Within r2SCAN meta-GGA, Ga2CuPt in #119 is found to have a density of states within about 0.2 eV of the Fermi level of 0.225 states/eV per atom and a mean Fermi velocity of 8.462 10⁵ m/s. CuSe2 in #194 was studied in SCAN+rVV10, where its density of states within about 0.2 eV of the Fermi level equals 0.502 states/eV per atom.